First-principles data

Co3Pt2Pd2Ni in P-4m2, Cu substituting for Co (site 3 of 3), 1 in 12 by DFT (PBEsol) → substitution energy -0.16 eV
Hf2TaNbGe2 in Immm, #71, substitutional titanium impurity at the hafnium site, 1 in 10 by r2SCAN meta-GGA → substitution energy 0.43 eV
BaLa2SnO6 in P21/c, Pb substituting for Sn, 1 in 4 by TM (remark: doubtful: it includes the strain energy of another functional's geometry) → substitution energy 2.74 eV
V3B2 in P4/mbm, #127, substitutional fluorine impurity at the boron site, 1 in 12 by DFT (PBEsol) → substitution energy 1.18 eV
tantalum monoarsenide in I4_1md, #109, substitutional vanadium impurity at the tantalum site, 1 in 18 by r2SCAN+D3(BJ)-ATM → substitution energy 0.40 eV
Sn3Si11C2 in P3m1, #156, substitutional germanium impurity at the tin site (site 1 of 3), 1 in 9 by r2SCAN meta-GGA → substitution energy -0.90 eV
Mg2Pt3Al in Cmmm, #65, substitutional cadmium impurity at the magnesium site (site 3 of 3), 1 in 12 by r2SCAN meta-GGA → substitution energy 0.93 eV
silver(I) sulfide in Cmcm, #63, substitutional mercury impurity at the silver site (6-fold site), 1 in 16 by MACE-MPA-0 (machine-learned potential) → substitution energy 0.48 eV
La5InTe4 in I4/m, #87, substitutional phosphorus impurity at the tellurium site, 1 in 16 by r2SCAN meta-GGA → substitution energy 0.11 eV
Ba6PtNi in P-31c, #163, substitutional palladium impurity at the platinum site, 1 in 4 by r2SCAN+rVV10 → substitution energy 0.80 eV
MoSi2-type Ti2Pd in I4/mmm, In substituting for Ti, 1 in 18 by DFT-LDA (remark: doubtful: it includes the strain energy of another functional's geometry) → substitution energy 0.20 eV
Ti3ZnC2 MAX phase, substitutional magnesium impurity at the titanium site (3-fold site), 1 in 24 by r2SCAN+SOC (remark: doubtful: it includes the strain energy of another functional's geometry) → substitution energy 2.19 eV
BaLa2S4 in I-42d, Cl substituting for S, 1 in 16 by DFT-LDA (remark: doubtful: it includes the strain energy of another functional's geometry) → substitution energy 0.30 eV
PdCuZn2 in P4/mmm, #123, substitutional indium impurity at the palladium site, 1 in 8 by DFT-LDA (remark: doubtful: it includes the strain energy of another functional's geometry) → substitution energy 1.81 eV
tetradymite-type Sb2SeTe2, substitutional titanium impurity at the antimony site, 1 in 14 by r2SCAN+D3(BJ) (remark: doubtful) → substitution energy -1.80 eV
Zr3TaWC5 in R3m, #160, substitutional hafnium impurity at the zirconium site (site 3 of 3), 1 in 12 by HSE06 hybrid DFT (remark: doubtful: the result may have an error that comes from the set-up or the analysis) → substitution energy -0.52 eV